Simulation summary

[BLYP+D3] Cd2Hg3S2Se3 (Cm) (remark: doubtful: it includes the strain energy of another functional's geometry): formation enthalpy = -0.55 eV per atom
[DFT (PBEsol)] Pb₄CdTe₂S₃ (Immm): formation enthalpy = -0.42 eV per atom
[SOGGA11] TaV₃Co₂ (Fmm2): formation enthalpy = -0.14 eV per atom
[r2SCAN+D3(BJ)] CdCN₂ (R-3m): formation enthalpy = -0.06 eV per atom
[r2SCAN meta-GGA] Sc₂Pd₂Sn (R-3m): formation enthalpy = -0.87 eV per atom
[HSE06 hybrid DFT] Au₄Li₂Pd (Immm): formation enthalpy = -0.38 eV per atom
[r2SCAN+rVV10] CoNi3Cu2 (P4mm) (remark: doubtful: it includes the strain energy of another functional's geometry): formation enthalpy = 0.06 eV per atom
[HSE06+D3(BJ)] ZrTe₂ (R-3m), two-dimensional crystal, 1-layer (remark: doubtful: it includes the strain energy of another functional's geometry): formation enthalpy = -0.83 eV per atom